Crystal & Symmetry & Functional & Result \\
\hline
CoMg3O4 & Cmmm & r2SCAN+U & per-atom electron population of the occupied Co(3d) states 7.2; occupied Co 3d band center relative to the valence band maximum -2.48 eV; per-atom electron population of the occupied O(2p) states 5.5; occupied O 2p band center relative to the valence band maximum -2.90 eV \\
C20H32Cl9In3P4 & P1 & r2SCAN+rVV10 shifted to the HSE06 gap & direct optical absorption onset E_onset at 1 μm⁻¹ 4.39 eV; computed absorption onset relative to the band gap 0.13 eV; direct optical absorption onset E_onset at 10 μm⁻¹ 5.29 eV; optical absorption coefficient for vertical transitions at a wavelength of 589 nm 0.00 per μm; maximum theoretical PV efficiency for a 0.5-micrometer-thick absorber (direct absorption only) 0.0 % \\